According to r²SCAN+rVV10, the (170) In2IrSr surface (Cmcm) has a surface energy γ of 1.03 J/m^2. According to r²SCAN+rVV10, the (011) In3SbTe2 surface (Immm) has a surface energy γ of 0.51 J/m^2.